Computed values

Pb₃(AsO₄)₂ (C2), substitutional thallium on the lead site (Tl_Pb) by the study of a defect (r²SCAN, against HSE06's band edges) -> defect's formation energy in mid-gap, under the growth that favours it -0.15 eV
lutetium copper sulfide (LuCu₃S₃) (R3̄), hydrogen interstitial (Hᵢ) by the study of a defect (r²SCAN, against HSE06's band edges) -> defect's formation energy in mid-gap, under the growth that favours it 2.19 eV
lithium aluminum selenide (Li₃AlSe₃) (P3m1), substitutional arsenic on the selenium site (As_Se) by the study of a defect (r²SCAN, against HSE06's band edges, with one trapped carrier's self-interaction removed) -> defect's formation energy in mid-gap, under the growth that favours it -0.27 eV
ZnBeSe2 (Pna21), Cl on Se's site by the study of a defect (r²SCAN+rVV10, against HSE06's band edges) -> defect's formation energy in mid-gap, under the growth that favours it 1.32 eV